{"formula": "ZnO", "sg": "P6₃mc, no. 186", "xc": "r²SCAN", "density [g/cm³]": 5.70, "energy above competing phases [meV/atom]": -964, "cohesive energy [eV/atom]": 3.76, "experiment": "ZnO (wurtzite, P63mc): cohesive energy = 3.76 eV per atom; ZnO (zincite, P63mc): density = 5.6 g/cm³"}
{"formula": "CsW₂NO₂F₁₄", "sg": "P1̄, no. 2", "xc": "the Bethe-Salpeter equation for an X-ray absorption spectrum (on r2SCAN's bands)", "cross-section at the first peak of the O K edge by the Bethe-Salpeter equation [Mb]": 7.55}
{"formula": "MoRbF₄", "sg": "P2₁/c, no. 14", "xc": "r²SCAN", "bulk modulus [GPa]": 30}
{"formula": "K2NaFeF6", "sg": "Fm-3m", "xc": "r²SCAN", "magnetic moment [μB per atom]": 0.0}
{"formula": "SnMg₂GeN₄", "sg": "I4̄, no. 82", "xc": "r²SCAN", "bulk modulus [GPa]": 147}
{"formula": "CuGe₂P₃", "sg": "Imm2, no. 44", "xc": "HSE06 with spin-orbit coupling", "excess of the least direct gap over the band gap by HSE06 with spin-orbit coupling [eV]": 0.27, "narrowing of HSE06's band gap by spin-orbit coupling [eV]": 0.00}
{"formula": "PaNdO₄", "sg": "I4₁/amd, no. 141", "xc": "r2SCANh", "remark": "4f levels left out", "calculated least direct gap [eV]": 4.26, "calculated band gap with spin-orbit coupling [eV]": 3.95}
{"formula": "VCrRbO₃F₃", "sg": "P3, no. 143", "xc": "r2SCAN+U", "bulk modulus [GPa]": 50}